Calculated properties

crystal & symmetry & case & theory & remark & result \\
\hline
K2VO2(PO4) & Pc & - & r²SCAN & - & ΔE$_{f}$ -2.48 eV per atom \\
ZrSn$_{2}$S$_{6}$ & P$\bar{3}$1m & - & r2SCAN+rVV10 & - & magnetic moment per atom 0.00 Bohr magnetons per atom \\
HgZr2TiS6 & P-3m1 & - & r²SCAN & - & ρ 4.33 g/cm3; signed distance to the hull of all other phases (positive above) 36 meV per atom; cohesive energy (E$_{coh}$) 4.91 eV per atom; total DOS at the Fermi energy 0.11 per eV per atom \\
SrYS2 & R-3m & compare: mixture & LDA & - & volume V calculated within the local density approximation (LDA) 22.27 Å3/atom; LDA-calculated formation enthalpy ΔH$_{f}$ at 0 K -2.238 eV per atom \\
Ta$_{4}$SiSb$_{2}$ & I4/mcm & (110) slab & r²SCAN & - & r2SCAN molecular adsorption energy of H$_{2}$ -0.26 eV \\
Ga$_{3}$AlO$_{6}$ & R3 & - & r²SCAN & - & shallow-donor binding energy in the hydrogenic effective-mass approximation 29.39 meV; hydrogenic donor radius 18.6 angstrom; effective static dielectric constant seen by a point charge 13.1 \\
CoAuO2 & R-3m & - & r2SCAN+rVV10 & - & ρ 11.03 g/cm3; signed distance to the hull of all other phases (positive above) -67 meV per atom; cohesive energy (E$_{coh}$) 4.59 eV per atom \\
Cs$_{6}$PdAu$_{2}$ & P$\bar{3}$1m & - & r2SCAN+rVV10 & - & magnetic moment per atom 0.07 Bohr magnetons per atom \\
Pd$_{4}$Zn & I4/m & - & r²SCAN & the magnetic order is undecided & largest local moment 0.11 Bohr magnetons; saturation magnetisation μ_0M_s 0.07 T; magnitude of the spin polarization at the Fermi level 45 %; FM stabilisation energy against the most favourable competing order 2 meV per magnetic atom \\
double perovskite Ba$_{2}$CaTeO$_{6}$ & - & - & r²SCAN & - & weighted surface energy of the Wulff shape 1.22 J/m^2; fraction of the Wulff shape covered by the predominant {hkl} family 29 %; flatness of the equilibrium crystal shape 1; equilibrium crystal shape (ECS) elongation 1; Wadell sphericity of the Wulff polyhedron 0.97; formation energy of a 5-nanometer particle -2.489 eV per atom \\
IrB$_{3}$S$_{3}$ & Cmc2$_{1}$ & - & r²SCAN & - & elastic shear modulus 139 GPa; modulus of elasticity 327 GPa \\
CaAuSb & P6$_{3}$mc & - & r2SCAN+rVV10 & - & magnetic moment per atom 0.00 Bohr magnetons per atom \\
MgRh2Ge & Fm-3m & - & PBEsol & - & ΔE$_{f}$ -0.62 eV per atom \\
Ag$_{2}$CdCl$_{4}$ & Imma & - & r2SCAN+rVV10 & - & ΔE$_{f}$ -0.97 eV per atom \\
PbLaOSe$_{2}$ & P4/nmm & - & r2SCAN+rVV10 & - & magnetic moment per atom 0.00 Bohr magnetons per atom \\
Ba$_{4}$ZnN$_{3}$F & I4mm & (110) slab & HSE06, with the vacuum from r2SCAN+rVV10 & - & IP_HSE06 2.47 eV; HSE06 electron affinity 1.51 eV \\
Pt2Si3 & P63/mmc & - & r²SCAN & - & magnetic moment per atom 0.00 Bohr magnetons per atom \\
Cu: the Cu(111) surface with 1 F and 2 S added, structure ffcfd4 & - & - & our DFT code (PBEsol) & - & total energy change from the initial state 0.11 eV \\
PbGe$_{2}$O$_{6}$ & P$\bar{3}$1m & - & r2SCAN+rVV10 & - & mean atomic volume 10.7 Å3/atom \\
H|Ge4Si2|Br at +2% strain with 20×10¹² electrons per cm² & - & - & our DFT code (LDA, rigid bands) & - & band gap change due to the Stark effect -9 meV; capacitive effective thickness 1.83 nm \\
BeCN$_{2}$ & Pmc2$_{1}$ & - & r2SCAN+rVV10 & - & mean atomic volume 9.9 Å3/atom \\
Sr$_{3}$AlO$_{4}$F & I4/mcm & - & PBEsol, at the ground state's structure & - & estimated energy separation from the Ce³⁺ 5d state to the conduction band minimum 0.86 eV \\
Zr$_{2}$ReCu & Fm$\bar{3}$m & (111) slab & r2SCAN+rVV10 & - & surface energy γ 2.19 J/m^2 \\
GaSe, doped with 10^17.5 cm⁻³ Cd, grown at 600 °C with anion share 0 & - & - & our DFT code (r2SCAN) & - & log₁₀ of the hole density in cm⁻³ 17.10; acceptor level measured from the valence-band edge 0.124 eV; log₁₀(compensating charge density/cm⁻³) 15.64; supersaturation (μ − μ$_{sat}$) 0.0703 eV \\
Zn$_{4}$Si$_{2}$O$_{7}$(OH)$_{2}$·H$_{2}$O & Imm2 & - & HSE06 & - & calculated electronic band gap 5.23 eV \\
WSe2, doped with 10^19.8 cm⁻³ Nb, grown at 1100 °C with anion share 0.76 & - & - & VASP (PBEsol with hybrid band edges) & in holes, at the solubility limit & log10 of the doping limit in cm⁻³ 20.83 \\
dimerized surface of NC–Si–Si–F units strained by +1.5% & - & - & r2SCAN ΔSCF with a full core hole & - & ΔE$_{B}$(Si 2p) of the right atom 0.94 eV \\
Ho2RuPt & P21/m & - & r²SCAN & 4f moments left out & magnetic moment per atom 0.00 Bohr magnetons per atom \\
ZrMo2O8 & Pmn21 & - & r²SCAN & - & high-frequency dielectric constant ε$_{∞}$ (r2SCAN) 3.46 \\
diamond (111) terminated with 2/3 H and 1/3 Br under −2% strain & - & - & VASP (HSE06) & - & ionization potential 5.57 eV \\
LiPbF$_{3}$ & Amm2 & (010) slab & r²SCAN & - & surface energy γ 0.44 J/m^2 \\
ScS$_{2}$ & Immm & - & PBE & - & calculated minimum direct band gap 0.69 eV \\